Calculated properties

rev-vdW-DF2//r²SCAN+rVV10 run on fluorinated α-Al₂O₃(0001), θ(F) = 10.2 nm⁻², reaction Al(acac)* + F* + Sn(acac)2(g) → Al(acac)2* + SnF(acac)(g) at a top Al atom (originally bonded to 3 F and 3 O), 1.37 nm² cell of a rebuilt version of the surface (remark: not checked against measurements; crowded by its periodic images; the surface has many rebuilt forms, and lower ones may exist) finished: reaction energy of the ligand's uptake = -0.59 eV
RPBE//r²SCAN+rVV10 run on HfF₄(1̄11), reaction Hf(CH3)3* + F* + Al(CH3)3(g) → Hf(CH3)4* + AlF(CH3)2(g) at a top Hf atom (originally bonded to 6 F), 1.78 nm² surface cell (remark: not checked against measurements) finished: reaction energy of the ligand's uptake = 1.08 eV
HSE06-D3(BJ)//r²SCAN+rVV10 run on α-AlF3(01-12) at its sixfold site, reaction Al* + F* + Zn(C2H5)2(g) → Al(C2H5)* + ZnF(C2H5)(g) at a top Al atom (originally bonded to 6 F), 1.92 nm² cell (remark: not checked against measurements) finished: reaction energy of the ligand's uptake = 0.81 eV